First-principles data

Compound	Symmetry	Case	Method	Remark	Result	lab value
MnPd<sub>2</sub>PtO<sub>6</sub>	Cmmm	+1.5% biaxial strain in the (001) plane	r²SCAN	-	unit cell dimension a 7.235 Å; unit-cell edge length b 10.08 Å; unit-cell parameter c 3.107 Å; ρ<sub>calc</sub> 8.194 g/cm^3; mean nearest-neighbour (NN) spacing 2.013 Å; shortest center-to-vertex distance in the O coordination polyhedron 1.956 Å	-
Ti<sub>2</sub>Mn<sub>2</sub>Ru	R-3m	-	r²SCAN	doubtful	mean atomic volume 14.8 Å3/atom	-
TaMoS<sub>3</sub>Te	P3m1	-2% biaxial strain in the (0001) plane	rVV10	-	wavenumber of the lowest-lying optical phonon at the Brillouin zone centre (negative if imaginary) 24.57 cm-1	-
2H-tungsten diselenide	-	+3.6% shear strain between [11-20] and [1-100]	GFN1-xTB (tight binding)	-	elastic strain energy 6.038 meV per atom; τ<sub>shear</sub> 2.850 GPa	-
Co<sub>3</sub>Ga	I4/mmm	-	PBEsol+DMFT	-	largest screened d-shell local moment in the paramagnetic phase 1.607 μ_B; maximum short-time (τ = 0) d-shell moment 1.870 μ_B; quasiparticle mass renormalisation 5.492	-
ordered Cs<sub>1.5</sub>Rb<sub>0.5</sub>AuP	Pm	+3% biaxial strain in the (001) plane	r2SCAN-L	-	calculated E<sub>gap</sub> 1.06 eV	-
ordered In<sub>0.5</sub>Al<sub>0.5</sub>Y<sub>2</sub>Zn	R-3m	-	PET-OMAD-S (machine-learned potential)	-	bulk modulus 60 GPa	-
SrLaPt2P2	P-3m1	-	rSCAN	-	mean atomic volume 21.7 Å3/atom	-
ScAgAlSn	Pmmm	-	r²SCAN	-	formation energy per atom -0.37 eV atom⁻¹	-
ordered K<sub>0.5</sub>Na<sub>0.5</sub>GeH<sub>3</sub>	Pm	-	SG4	-	formation energy per atom -0.04 eV atom⁻¹	-
rock-salt barium selenide	Fm-3m	-	evGW0@r2SCAN	-	calculated E<sub>gap</sub> 3.26 eV	band gap 3.42 eV (NaCl type, single crystal, 2 K, indirect, X conduction band to Γ valence band)
ordered Hf<sub>0.75</sub>Zr<sub>0.25</sub>GeSb	I4mm	at 4 GPa	MS1	-	N(E) within ~0.4 eV of E<sub>F</sub> 0.322 states/eV per atom	-